According to r2SCAN+rVV10, La$_4$Sb$_2$PTe (space group P2/m, No. 10) has a Te 5p partial density of states at the Fermi level per eV per Te atom of 0.048.
According to r2SCAN, Sc$_2$Hf$_4$Ga$_3$N$_3$ (space group C2/c, No. 15) has a Sc 3d partial density of states at the Fermi level per eV per Sc atom of 0.37, a Hf 5d partial density of states at the Fermi level per eV per Hf atom of 0.38, a Ga 4s partial density of states at the Fermi level per eV per Ga atom of 0.019, a Ga 4p partial density of states at the Fermi level per eV per Ga atom of 0.14 and a N 2p partial density of states at the Fermi level per eV per N atom of 0.028.